r²SCAN+rVV10 predicts that WFeCl5 (2L) (remark: this method failed a lab check: normal stiffness) has an interfacial normal stiffness of 51.7 GPa/nm.
r²SCAN+rVV10 with HSE06 band edges predicts that P4/nmm SrTiN2(001) on I4/mmm Sr2TiO4(001), fit 2 has a valence band step from Sr2TiO4 to SrTiN2 of 1.94 eV and a conduction band step from Sr2TiO4 to SrTiN2 of 0.318 eV.
r²SCAN+rVV10 gives Ir2Si(001) (Pnma)/V2GaC(0001) (P6_3/mmc) a work of interfacial separation of 5.20 J m⁻², a minimum distance across the interface d_min of 2.35 Å and a ΔΦ (Ir2Si relative to V2GaC) of 0.141 eV.
r²SCAN+rVV10 gives Fm-3m Ca(111) on P-6m2 InSe(0001) (remark: this method failed a lab check: work of separation) a work of interfacial separation of 1.92 J m⁻².
r2SCAN gives a W/CdS(10-10) Schottky contact a specific interfacial energy of 1.46 J m⁻².
r²SCAN+rVV10 predicts that an Al(001) coating on HfC(110) (rock salt type) has an equilibrium interfacial distance d0 of 2.20 Å.
r²SCAN+rVV10 with HSE06 band edges gives Pm-3n V3Si(110) on P63mc CdS(11-20) (remark: this method failed a lab check: a barrier's change between two metals on one substrate) a ΦBn of -0.0432 eV and a ΦBp of 2.23 eV.
r2SCAN predicts that fergusonite lutetium niobate(010) surface (space group C2/c, No. 15) has an IP of 7.90 eV.
HSE06 predicts that Zn3TeSe2 (space group Cc, No. 9) has a calculated electronic band gap of 2.21 eV.
r²SCAN+rVV10 with HSE06 band edges predicts that Pt(111) on SrO-ended SrTiO3(001) (cubic perovskite structure) has a ΦBn of 1.96 eV.
r²SCAN+rVV10 predicts that Si(100) (Fd-3m)/PrAlO3(01-12) (R-3c), fit 3 has a minimum distance across the interface d_min of 1.66 Å.
r²SCAN+rVV10 gives LaGa2(10-12) (P6/mmm)/AgAlSe2(101) (I-42d) a minimum distance across the interface d_min of 2.48 Å and an interface dipole barrier of -1.68 eV.
r²SCAN+rVV10 with HSE06 band edges gives a Pt3Sn(111) coating on SnO2(110) (rutile type) a ΦBn of 0.202 eV.
r²SCAN+rVV10 gives a Ba(110) coating on Hf-terminated SrHfO3(101) (orthorhombic perovskite type) (remark: this method failed a lab check: a work of adhesion's change between two substrates) a work of separation (WoS) of 1.56 J m⁻², an adhesion work (no more than twice the surface energy of the metal) of 0.798 J m⁻² and a wetting angle θ of 0 degrees.
r²SCAN+rVV10 predicts that I4/mcm Co2B(110) on Fm-3m TiC(100) has a work of interfacial separation of 3.71 J m⁻², a minimum distance across the interface d_min of 1.97 Å and a ΔΦ (Co2B relative to TiC) of 0.0609 eV.
r²SCAN+rVV10 gives InP(111)B (F-43m)/Na3As(0001) (P6_3/mmc) a work of interfacial separation of 1.17 J m⁻², a minimum distance across the interface d_min of 2.66 Å and an interface dipole barrier of 2.36 eV.
r²SCAN+rVV10 predicts that Pnma SrSnO3(010) on I4/mmm Ba2ZrO4(001) has a work of interfacial separation of 3.13 J m⁻², a minimum distance across the interface d_min of 2.04 Å and an interface dipole barrier of 2.04 eV.
r²SCAN+rVV10 with HSE06 band edges gives a BaO(100) (Fm-3m)/CuGaSe2(101) (I-42d) junction a valence band step from CuGaSe2 to BaO of -0.175 eV and a conduction band step from CuGaSe2 to BaO of 1.69 eV.
r²SCAN+rVV10 predicts that SrZrO3(110) (Pm-3m)/BaSnO3(110) (Pm-3m), fit 3 has a work of interfacial separation of 1.84 J m⁻², a minimum distance across the interface d_min of 2.03 Å and an interface dipole barrier of -0.254 eV.
r²SCAN+rVV10 with HSE06 band edges gives Fm-3m Rh(111) on Pnnm InS(010), fit 2 (remark: this method failed a lab check: a barrier's change between two metals on one substrate) a ΦBn of 0.375 eV and a ΦBp of 1.51 eV.
r2SCAN gives Hf2Sn (space group P63/mmc) a magnetization M of 0.00 μB per atom.
r²SCAN+rVV10 gives LaCuOSe(102) (P4/nmm)/CuInSe2(110) (I-42d) a work of interfacial separation of 0.730 J m⁻², a minimum distance across the interface d_min of 2.03 Å and an interface dipole barrier of -0.958 eV.
r²SCAN+rVV10 gives PtSe2 (2L) an interfacial normal stiffness of 40.0 GPa/nm, an interlayer shear stiffness of 36.0 GPa/nm and a van der Waals gap (nucleus to nucleus) of 2.80 Å.
r²SCAN+rVV10 predicts that Fm-3m ErAs(100) on Cmcm Zr3AlN(001) has a work of interfacial separation of 1.86 J m⁻², a minimum distance across the interface d_min of 2.54 Å and a ΔΦ (ErAs relative to Zr3AlN) of 0.519 eV.